At the r2SCAN+rVV10//rev-vdW-DF2 level, the decomposition of surface-bound BHCl to surface-bound BH and chlorine adatom on Co(0001) (remark: not checked against measurements) shows a reaction energy (each species adsorbed separately) of -0.37 eV.
At the rev-vdW-DF2 level, CCHCCO(a) → CCHC(a) + CO(a) on the ruthenium (10-15) surface (remark: not checked against measurements) shows a reaction energy (each species adsorbed separately) of -0.71 eV.